Simulation summary

Calculations on Ir1 Ru1 in P4/mmm, no. 123 with DFT-r2SCAN yield a formation energy of -0.03 eV/atom. With DFT-r2SCAN, we obtain for Au1 Ge1 Lu1 in P6$_3$mc, no. 186 (remark: doubtful: it includes the strain energy of another functional's geometry) a formation energy of -0.83 eV/atom. Calculations on zinc blende gallium antimonide in F-43m, no. 216 with DFT-PBEsol yield a bulk modulus of 51 GPa. Experiment gives it a bulk modulus of 57 GPa (zincblende). Calculations on L12 Ni$_3$Ge with DFT-PBEsol (remark: doubtful) yield a phonon-limited resistivity at 300 K of 36.7 μΩ cm. With DFT (LDA), we obtain for Co1 Cu2 Ti1 in P4mm, no. 99 (remark: doubtful) a density of states within about 0.2 eV of the Fermi level of 0.534 states/eV per atom. Calculations on PbSiO4 in I41md with PBEsol0 yield a calculated band gap of 2.90 eV. With DFT-PBEsol, we obtain for B2 IrAl in Pm-3m a bulk modulus of 249 GPa. Calculations on Al5 Ti2 W1 in P4/mmm, no. 123 with RPBE yield a density of states within about 0.2 eV of the Fermi level of 0.556 states/eV per atom.